When LaPdPb [P-62m] is calculated with r2SCAN meta-GGA, the electron phonon coupling lambda is 0.19, the three lowest branches share of lambda is 20 %, the superconducting temperature is 0.00 K, the superconducting temperature anisotropic is 0.00 K, the Sommerfeld coefficient with phonon enhancement is 2.5 mJ/(K² mol of formula units) and the states of both spins at Fermi level is 0.29 per eV per atom.
When Sr3Ca2Al9 [R-3m] is calculated with r2SCAN meta-GGA, the electron phonon coupling lambda is 0.31, the three lowest branches share of lambda is 6 %, the superconducting temperature is 0.00 K, the superconducting temperature anisotropic is 0.00 K, the Sommerfeld coefficient with phonon enhancement is 16 mJ/(K² mol of formula units) and the states of both spins at Fermi level is 0.36 per eV per atom.